Relaxed structures from a DFT study of Mg on Si's site next to Mg on Si's site in SiO2 (P3221)

They can include metastable forms, forms that only their symmetry keeps from distorting, and reference structures, such as a clean host or a free molecule. Many lattices were held, and may come from another functional. Learned potentials proposed many of the starting structures, and made any amorphous part.

A supercell with the defect (2 Mg, 96 O and 46 Si atoms, charge -1, net moment 1 μB), relaxed in HSE06:
144
Lattice="-12.2981 4.2602 0 -2.4596 -12.7805 0 7.3788 4.2602 10.8321" pbc="T T T"
Si -8.541 -6.294 0.008
Si -3.646 -6.208 0.006
Si -10.985 -1.992 0.019
Si -1.163 -1.956 0.023
O -4.623 -10.231 0.162
O -7.04 -6.099 0.563
O -2.162 -6.072 0.612
O -9.504 -1.802 0.611
O -7.083 2.464 0.615
O -4.645 -1.754 0.657
O -12.028 2.563 0.711
O -11.885 -5.818 0.817
Mg -2.982 -10.164 0.977
O -7.073 -2.548 1.141
O -9.557 1.781 1.135
O -9.455 -6.771 1.232
O -4.601 -6.737 1.19
O -2.183 -2.455 1.182
O -11.982 -2.359 1.213
O -4.585 1.82 1.177
Si -6.081 -6.535 1.787
Si -1.161 -6.43 1.831
Si -8.519 -2.28 1.8
Si -3.652 -2.277 1.812
Si -6.053 2.027 1.779
Si -10.979 2.054 1.829
Si -10.94 -6.486 1.859
O -0.684 0.677 2.116
O -2.003 0.614 2.225
O -4.157 -3.665 2.444
O -11.448 -7.91 2.464
O -6.576 -7.901 2.47
O -9.054 -3.632 2.481
O 0.803 -3.58 2.49
O -6.554 0.648 2.462
O -1.513 -7.756 2.622
O -3.223 -9.706 2.785
O -6.079 -5.37 2.911
O -1.188 -5.198 2.876
O -8.428 -1.125 2.921
O -6.045 3.16 2.937
O -3.627 -1.199 3.03
O 1.446 -1.128 3.013
O -10.769 -5.525 3.163
Si -2.537 -8.566 3.592
Si -7.552 -8.507 3.598
Si -5.101 -4.291 3.598
Si -0.179 -4.193 3.61
Si -7.501 0.007 3.594
Si -2.714 -0.024 3.625
Si -9.905 4.278 3.639
Si -9.937 -4.27 3.679
O -3.594 -7.476 4.192
O -8.449 -7.335 4.238
O -10.936 -3.154 4.268
O -5.983 -3.137 4.291
O -1.065 -3.051 4.324
O -8.454 1.122 4.259
O -3.616 1.111 4.289
O 1.454 1.146 4.292
O -4.18 -4.97 4.728
O 0.707 -4.921 4.738
O -1.611 -0.534 4.667
O -6.581 -0.635 4.756
O -8.985 3.629 4.806
O -4.216 3.609 4.788
O -1.66 -9.112 4.862
O -8.951 -4.794 4.852
Si -3.642 -6.363 5.339
Si 1.255 -6.279 5.404
Si -8.501 -6.235 5.418
Si -6.114 -2.015 5.441
Si -1.128 -1.882 5.423
Si -8.547 2.217 5.44
Si -3.678 2.249 5.444
Si 1.298 2.261 5.442
O -2.171 -6.109 5.939
O -9.588 -1.749 6.019
O -7.038 -6.043 6.052
O 0.299 -1.619 6.101
O -2.215 2.484 6.067
O 2.728 2.483 6.148
O -4.686 -1.746 6.152
O -7.122 2.372 6.168
O -4.605 -6.865 6.534
O 2.687 -2.539 6.544
O -7.068 6.016 6.545
O 0.27 -6.761 6.585
O -7.162 -2.49 6.559
O -2.171 -2.268 6.59
O -4.648 1.732 6.631
O 0.247 1.709 6.555
Si -6.036 -6.564 7.201
Si -1.215 -6.532 7.164
Si -3.632 -2.276 7.249
Si -8.604 -2.197 7.22
Si 1.275 -2.229 7.242
Si -1.191 1.989 7.21
Si 3.792 1.972 7.235
Si -6.089 1.955 7.329
O -3.988 -3.734 7.794
O 0.662 -3.588 7.834
O -4.153 4.854 7.838
O -1.713 -7.893 7.867
O 3.159 -7.793 7.933
O -1.767 0.617 7.867
O 3.308 0.575 7.885
O -6.512 0.601 8.102
O -1.249 -5.328 8.232
O 3.736 -5.227 8.245
O -5.915 -5.467 8.354
O 1.417 -1.142 8.424
O -6.024 3.143 8.419
O -1.097 3.095 8.378
O 3.891 3.061 8.404
O -3.641 -1.183 8.515
Si -5.044 -4.244 8.965
Si -0.303 -4.248 8.956
Si 2.338 0.02 9.048
Si -5.055 4.272 9.034
Si -0.18 4.258 9.024
Si 2.24 -8.492 9.063
Si 4.608 -4.204 9.123
Si -2.613 -0.013 9.075
O -5.929 -3.038 9.416
O -1.215 -3.09 9.618
O 3.689 -2.948 9.57
O 1.383 1.187 9.619
O 1.127 -7.497 9.653
O -5.954 5.413 9.728
O -1.129 5.382 9.666
O -3.614 1.056 9.757
Mg -5.26 -1.38 9.984
O 0.538 -4.943 10.109
O -4.067 3.627 10.133
O -4.117 -4.873 10.151
O -1.647 -0.621 10.2
O 0.741 3.64 10.198
O 5.678 3.665 10.196
O 3.225 -0.517 10.287
O 5.332 -4.838 10.396
Si 1.261 -6.263 10.729
Si 1.291 2.264 10.817
Si -1.168 6.533 10.804
